Calculated properties

Calculations on GaLaB2O6 (R-3) with AM05 yield an electron effective mass m* of 1.68 mₑ. With DFT (PBEsol), we obtain for TlRhTaLi (F-43m) an electron effective mass m* of 3.64 mₑ. In the lab, unstrained Kr (solid, Fm-3m) shows an electron mass of 0.5 m_e (from Wannier series of methyl iodide impurity, impurity absorption spectra). With rVV10, we obtain for krypton (Kr) (P6_3/mmc) ([1-100] axis strained by +2%, remaining dimensions unchanged) an electron effective mass m* of 0.43 mₑ. Calculations on BiNa3As6Se12 (P-3) with r2SCAN+rVV10 yield an electron effective mass m* of 0.31 mₑ. With revTPSS, we obtain for TlBiF6 (R-3) (remark: doubtful) an electron effective mass m* of 0.68 mₑ. With DFT (r2SCAN), we obtain for UBi2O6 (P-3m1) (+1% biaxial strain in the (0001) plane) an electron effective mass m* of 3.63 mₑ. With DFT (r2SCAN), we obtain for ordered In0.6Al0.4P0.4As0.6 (Imm2) an electron effective mass m* of 0.09 mₑ. With BLYP, we obtain for CdCsCO3F (P-6m2) an electron effective mass m* of 0.38 mₑ.